Simulation summary

r2SCAN meta-GGA predicts that NaLiBi2Hf4O12 in Pm has a density ρ of 8.765 g cm⁻³, a mean distance to the closest neighbouring atom of 2.107 Å, an a of 5.572 Å, a b of 7.982 Å, a unit cell dimension c of 5.767 Å and a cell angle beta (conventional cell) of 90.03 °.
GFN1-xTB (tight binding) gives ZrCo6Si6 in P6/mmm a lowest zone-center optical phonon frequency (negative if imaginary) of -62.04 cm-1.
DFT-LDA gives beta-TaNO in P2_1/c (uniaxially strained by -3.6% along [001]) a theoretical Eg of 1.69 eV. When unstrained TaNO (P21/c) is measured, the band gap is 2.5 eV.
HSE06@PBE predicts that SrZrN2 in R-3m has a theoretical direct gap Eg,dir of 1.862 eV.
r2SCAN meta-GGA predicts that In4AlGaN6 in Cm has a hole effective mass (harmonic mean over directions) of 0.276 m₀.
DFT (PBE) predicts that ordered Mg0.25Cd0.25Zn0.5O in P1 (remark: doubtful: it relaxed to a cell whose proportions differ from the given one's by over 8%) has an average electron effective mass of 0.19 m₀.
rev-vdW-DF2 gives BiSbTe4 in P-6m2 (remark: without LO-TO splitting) a highest phonon wavenumber at q = 0 (without LO–TO splitting) of 131 cm-1.
PET-OMat-S (machine-learned potential) gives Hf2TiRuN4 in Pmmm a Voigt–Reuss–Hill shear modulus of 110.7 GPa, an isotropic Young's modulus in the Voigt–Reuss–Hill (VRH) scheme of 289.5 GPa, a ν (Hill average) of 0.308, a longitudinal wave velocity of the polycrystalline aggregate of 6.080 km/s, a polycrystalline transverse sound velocity of 3.202 km/s and a Debye temperature derived from elastic moduli of 482.1 K.